DFT results

At the r²SCAN+rVV10 level, Pm-3m MgAu(110) on P63/mcm Zr5Al3C(10-10) shows a work of separation per unit area of 2.79 J m⁻², a minimum atom–atom distance between film and substrate of 2.53 Å and a ΔΦ (film relative to the substrate) of -0.59 eV.
At the r²SCAN+rVV10 with HSE06 band edges level, a film of Pa-3 PdAs₂(100) on P4₂/mnm FeGa₃(001) (remark: this method failed a lab check: a barrier's change between two metals on one substrate) shows an n-type Schottky barrier height of 0.37 eV and a p-type Schottky barrier height of 0.55 eV.
At the r²SCAN level, O interstitial at the NiSi₀.₅Ge₀.₅/Si₀.₅Ge₀.₅ interface with NiSi₀.₅Ge₀.₅(010) ∥ Si₀.₅Ge₀.₅(001) (1.62 x 10^14 cm^-2) (remark: another sort of site lies lower; an idealized interface; this method failed its lab check) shows an interfacial segregation energy relative to bulk Si₀.₅Ge₀.₅ of -0.38 eV, an interfacial segregation energy relative to bulk NiSi₀.₅Ge₀.₅ of -2.77 eV and a site-energy difference ΔE (NiSi₀.₅Ge₀.₅ interior − Si₀.₅Ge₀.₅ interior) of 2.39 eV.
According to r²SCAN+rVV10, Pm-3m YB₆(111) on a P-3m1 HfSe₂(0001) substrate (remark: this method failed a lab check: work of separation) has a work of separation per unit area of 0.40 J m⁻².
According to r²SCAN+rVV10, I4/mmm In(101) on Fm-3m ScAs(100) has a work of separation per unit area of 0.82 J m⁻², a minimum atom–atom distance between film and substrate of 2.81 Å and a ΔΦ (film relative to the substrate) of -0.34 eV.
According to r²SCAN with HSE06 band edges, Ni on BP(001) (remark: this method failed a lab check: a barrier's change between two contacts on one III–V crystal; this method failed a lab check: a barrier's change between two nitrides or other such compounds on Si or Ge) has an n-type Schottky barrier height of 1.22 eV and a p-type Schottky barrier height of 0.73 eV.
At the r²SCAN+rVV10 level, 1T′-MoTe₂ (bilayer) (remark: this method failed a lab check: work of separation) shows a separation energy per unit area of 0.33 J m⁻².
At the a dielectric-dependent hybrid with spin–orbit coupling level, KTa0.75Sb0.25O3/NaNbO3 on KTa0.75Sb0.25O3(001) (remark: this method failed a lab check: barrier for electrons) shows a CBO (second layer relative to the first layer) of -0.559 eV.